Formula	Space group	System	Theory	Remark	Result
commensurately grown GaP on the (001) surface of silicon	-	Si atom (bonded to 3 Si at 2.33 to 2.35 Å and 1 Ga at 2.36 Å; 1.4 Å into the Si from the interface) in a stack	r²SCAN ΔSCF on HSE06 geometries	atoms' shifts narrowly missed their lab check; one small model of the interface; the frozen core made Si's shifts 12% too large in test molecules	E_B − ⟨E_B⟩ for Si 2p (average taken inside the Si layer) -0.22 eV
nitrided SiO₂ film on the polar 4H-SiC surfaces	-	Si atom (bonded to 1 H at 1.79 Å and 3 C at 1.84 to 1.85 Å; bonded to the added H; 5.9 Å into the 4H-SiC from the interface at the Si face (0001) of 4H-SiC) at interstitial H (charge +1; 4.5 Å into the 4H-SiC from the interface at the Si face (0001) of 4H-SiC) in a stack	r²SCAN ΔSCF on HSE06 geometries	atoms' shifts narrowly missed their lab check; one small model of the interface; the frozen core made Si's shifts 12% too large in test molecules	Si 2p BE shift (reference: mean peak position inside defect-free 4H-SiC) 1.06 eV
4H-CSi	P6₃mc	hydrogen at an interstitial site complexed with oxygen at an interstitial site, 4H polytype, charge -1, atom: Si with 1 H at 1.51 Å, 1 O at 1.63 Å and 3 C at 1.87 to 1.91 Å, 1.5 Å from the defect	PBEsol ΔSCF on r²SCAN geometries	such values missed their lab check; the frozen core may make Si's shifts 10 to 20% too large	Si 2p XPS chemical shift vs. the equivalent site in the defect-free crystal -0.87 eV; Si 2p core-level shift with respect to the site-averaged pristine bulk value -0.85 eV
SiO₂ on the Si₃N₄ substrate	-	Si atom (bonded to 1 N at 1.61 Å and 3 O at 1.62 to 1.83 Å; 1.7 Å from the defect's centre; 1.5 Å into the amorphous SiO2 from the interface) at an O vacancy (charge 0; 1.4 Å into the amorphous SiO2 from the interface) in a stack	r²SCAN ΔSCF on HSE06 geometries	atoms' shifts narrowly missed their lab check; one small model of the interface; atoms move off their sites; the frozen core made Si's shifts 12% too large in test molecules; includes this model's interface dipole	Si 2p chemical shift from the average binding energy in the bulk-like region of the amorphous Si₃N₄ in the absence of the defect 0.79 eV
diamond cubic Si	Fd3̄m	arsenic at a substitutional site complexed with nitrogen at a substitutional site, charge 0, atom: Si with 1 N at 1.83 Å and 3 Si at 2.35 to 2.43 Å, 1.8 Å from the defect	HSE06 ΔSCF on r²SCAN geometries	such values missed their lab check; one k-point can split like atoms by about 0.3 eV; the frozen core may make Si's shifts 10 to 20% too large	Si 2p core-electron binding energy shift (ΔCEBE) relative to the pristine lattice 0.95 eV
Si₀.₇₅Ge₀.₂₅(001)/SiO₂ heterostructure with the Si₀.₇₅Ge₀.₂₅ epitaxially strained to Si	-	Si atom (bonded to 3 Si at 2.36 to 2.38 Å and 1 Ge at 2.38 Å; 2.6 Å from the defect's centre; 3.2 Å into the Si0.75Ge0.25 from the interface) at interstitial H (charge -1; 3.4 Å into the Si0.75Ge0.25 from the interface) in a stack	PBEsol ΔSCF on HSE06 geometries	atoms' shifts narrowly missed their lab check; one small model of the interface; the alloy is an ordered stand-in; the frozen core made Si's shifts 12% too large in test molecules	ΔE_B(Si 2p) with respect to the mean E_B inside the Si₀.₇₅Ge₀.₂₅ without the defect -0.30 eV; initial-state contribution to the Si 2p core-level shift relative to the mean line position inside defect-free Si₀.₇₅Ge₀.₂₅ -0.28 eV; final-state shift ΔE_fin(Si 2p) relative to the defect-free Si₀.₇₅Ge₀.₂₅ interior mean -0.02 eV
nitrided SiO₂/Si(001)	-	Si atom (bonded to 2 O at 1.63 to 1.64 Å and 2 N at 1.79 Å; 2.8 Å into the amorphous SiO2 from the interface) in a stack	HSE06 ΔSCF	atoms' shifts narrowly missed their lab check; one small model of the interface; the frozen core made Si's shifts 12% too large in test molecules; includes this model's interface dipole	E_B − ⟨E_B⟩ for Si 2p (average taken inside the Si layer) 3.88 eV
HfO₂/SiO₂ (IL)/Si(001)	-	Si atom (bonded to 3 O at 1.63 to 1.65 Å and 1 Si at 2.41 Å; 1.4 Å from the defect's centre; 1.4 Å into the amorphous SiO2 from the SiO2/HfO2 interface nearest the channel's upper face) at an O vacancy (charge 0; 2.7 Å into the amorphous SiO2 from the SiO2/HfO2 interface nearest the channel's upper face) in a stack	r²SCAN ΔSCF on HSE06 geometries	atoms' shifts narrowly missed their lab check; one small model of the interface; the frozen core made Si's shifts 12% too large in test molecules	Si 2p BE shift vs. the same atom without the defect -0.72 eV